| crystal | system | method | remark | result |
|---|---|---|---|---|
| bare α-Al2O3(0001) | Cl atom (bonded to Si; one of 3 alike) of intact adsorbed SiCl4, coverage 0.73 per nm² | r2SCAN+rVV10 | at best metastable, as a reacted form is lower | r(Cl-Si) 2.00 Å; height above the topmost non-hydrogen atom of the adsorbate-free surface 2.9 Å |
| Ir(111), with a quarter layer of O in fcc hollows (2×2) | Cl atom (in Cl3Si; bonded to Si; one of 2 alike) of reacted SiCl4 (split into Cl3Si (on Ir and O) and Cl (on Ir)), coverage 0.98 per nm² | r2SCAN+rVV10 | other products may be lower | r(Cl-Si) 2.03 Å; height above the topmost non-hydrogen atom of the adsorbate-free surface 2.4 Å |
| dimerized Si(100) (2×1) with a monolayer of Cl, one on each dimer atom | surface Cl atom (bonded to Si of the adsorbate; 3.6 Å above the adsorbate-free surface's top heavy atom) beside reacted Si2H6 (split into ClH3Si (with Cl from the slab, with no bond to the surface) and SiH3 (on Si)), adsorbed at an areal density of 0.85/nm² | r2SCAN+rVV10 | other products may be lower | substrate–adsorbate bond distance d(Cl–Si) 2.05 Å |
| Mo(110)-(2×1)-O (θ = 1/2, 3-fold hollow sites) | Cl atom (in Cl2HSi; bonded to Si; one of 2 alike) of reacted SiHCl3 (split into Cl2HSi (on O) and Cl (on Mo)), adsorbed at an areal density of 0.89/nm² | r2SCAN+rVV10 | other products may be lower | r(Cl-Si) 2.03 Å; height above the topmost non-hydrogen atom of the adsorbate-free surface 2.7 Å |
| bare monoclinic ZrO2(-111) | Cl atom (in Cl3Si; bonded to Si, and to Zr of the surface; one of 2 alike) of reacted SiCl4 (split into Cl3Si (on O and Zr) and Cl (on Zr)), coverage 0.75 per nm² | r2SCAN+rVV10 | other products may be lower | r(Cl-Si) 2.06 Å; Cl(adsorbate)-Zr(surface) bond distance 3.11 Å; height above the topmost non-hydrogen atom of the adsorbate-free surface 1.8 Å |
| pristine TiN (100) facet | Cl atom (in Cl3Si; bonded to Si, and to Ti of the surface; one of 2 alike) of reacted SiCl4 (split into Cl3Si (on Ti) and Cl (on Ti)), adsorbed at an areal density of 0.86/nm² | r2SCAN+rVV10 | other products may be lower | r(Cl-Si) 2.22 Å; Cl(adsorbate)-Ti(surface) bond distance 2.66 Å; height above the topmost non-hydrogen atom of the adsorbate-free surface 2.5 Å |
| bare Rh(111) | Cl atom (in CH3Cl2Si; bonded to Si, and to Rh of the surface; one of 2 alike) of reacted SiMeCl3 (split into CH3Cl2Si (on Rh) and Cl (on Rh)), coverage 1.01 per nm² | r2SCAN+rVV10 | other products may be lower | r(Cl-Si) 2.17 Å; Cl(adsorbate)-Rh(surface) bond distance 2.53 Å; height above the topmost non-hydrogen atom of the adsorbate-free surface 2.6 Å |
| bare CoSi2(111), ending in a Si-Co-Si trilayer | Cl atom (in CH3Cl2Si; bonded to Si) of reacted SiMeCl3 (split into CH3Cl2Si (on Co and Si) and Cl (on Co and Si)), coverage 0.91 per nm² | r2SCAN+rVV10 | other products may be lower | r(Cl-Si) 2.10 Å; height above the topmost non-hydrogen atom of the adsorbate-free surface 2.8 Å |
| pristine (0001) facet of β-phase Si3N4 | Cl atom (in Cl3Si; bonded to Si, and to Si of the surface) of reacted SiCl4 (split into Cl3Si (on N and Si) and Cl (on Si)), adsorbed at an areal density of 0.67/nm² | r2SCAN+rVV10 | the surface is metastable, as it has a lower form; other products may be lower | r(Cl-Si) 2.15 Å; Cl(adsorbate)-Si(surface) bond distance 2.31 Å; height above the topmost non-hydrogen atom of the adsorbate-free surface 1.7 Å |
| bare, unpassivated amorphous InGaZnO4 | Cl atom (bonded to Si, and to Zn of the surface) of intact adsorbed SiH2Cl2, adsorbed at an areal density of 0.86/nm² | r2SCAN+rVV10 | one small patch, and a learned potential made the glass; at best metastable, as a reacted form is lower | r(Cl-Si) 2.10 Å; Cl(adsorbate)-Zn(surface) bond distance 2.53 Å; height above the topmost non-hydrogen atom of the adsorbate-free surface 0.6 Å |
| clean NiSi(010) surface (indexed in Pnma with b as the shortest axis) | Cl atom (bonded to Si of the surface) of adsorbed atomic Cl, adsorbed at an areal density of 0.89/nm² | r2SCAN+rVV10 | the thin slab distorts; the surface is metastable, as it has a lower form | Cl(adsorbate)-Si(surface) bond distance 2.09 Å; height above the topmost non-hydrogen atom of the adsorbate-free surface 2.1 Å |
| Ru(0001) with a quarter monolayer of atomic oxygen adsorbed at hcp hollows in a (2×2) arrangement | Cl atom (in ClHSi; bonded to Si, and to Ru of the surface) of reacted SiH2Cl2 (split into ClHSi (on O and Ru), H (on Ru) and Cl (on Ru)), adsorbed at an areal density of 0.99/nm² | r2SCAN+rVV10 | other products may be lower | r(Cl-Si) 2.22 Å; Cl(adsorbate)-Ru(surface) bond distance 2.57 Å; height above the topmost non-hydrogen atom of the adsorbate-free surface 1.4 Å |
| amorphous SiO2 surface with Si-CH3 species at an areal density of 4.1 nm⁻² | Cl atom (bonded to Si of the surface) of reacted SiCl4 (split into Cl3Si (on O) and Cl (on Si)), adsorbed at an areal density of 0.69/nm² | r2SCAN+rVV10 | one small patch, and a learned potential made the glass; other products may be lower | Cl(adsorbate)-Si(surface) bond distance 2.03 Å; height above the topmost non-hydrogen atom of the adsorbate-free surface 0.3 Å |